crystal	symmetry	case	method	energy in RPBE above the mixture of its competing phases [meV per atom]
tetragonal Tl2RaGeTe4	P-42_1c	compare: mixture	RPBE against the same mixture relaxed again	15
rhombohedral Fe7CoAlSn	R3m	compare: mixture	RPBE against the same mixture relaxed again	59
YNbCo	P4/nmm	compare: mixture	RPBE against the same mixture relaxed again	-2
Os3CuAl6	P4/mmm	compare: mixture	RPBE against the same mixture relaxed again	23
tetragonal Sr2ScO3Cl	P4/nmm	compare: mixture	RPBE against the same mixture relaxed again	-26
tetragonal calcium carbide	I4/mmm	compare: mixture	RPBE against the same mixture relaxed again	82